* schafarzikite-type As2CoO4: PBEsol+DMFT at 600 K share of a single magnetic ion species in the poorer gap edge's states by dynamical mean field theory (DMFT) 0.00 %
* CaF5Fe (No. 14): PBEsol+DMFT at 600 K share of a single magnetic ion species in the poorer gap edge's states by dynamical mean field theory (DMFT) 60 %